clean (0001) surface of cobalt, surface Co atom (bonded to 9 Co, and to C of the adsorbate; 0.1 Å above the adsorbate-free surface's top heavy atom; one of 3 alike) beside reacted SiMe3(NHSiMe3) (split into C5H16NSi2 (on Co) and CH3 (on Co)), coverage 0.68 per nm² | r2SCAN ΔSCF on r2SCAN+rVV10 geometries (remark: its lab check passed, but had no case like this; other products may be lower; about the mean of a spin-split line) | Co 2p3/2 chemical shift referenced to the substrate's own Co 2p3/2 line: -0.09 eV | Co 2p3/2 initial-state shift vs. the substrate line: -0.12 eV | final-state component of the Co 2p3/2 CLS (referenced to the substrate line): 0.03 eV